(110) Al₃Co₂Ru surface in P4/mmm, 6.1 Å thick layer
functional: r²SCAN
remark: doubtful: the cells may be in different spin or electronic states, so their differences needn't come from the stated change
density of states within about 0.2 eV of the Fermi level: 0.735 states/eV per atom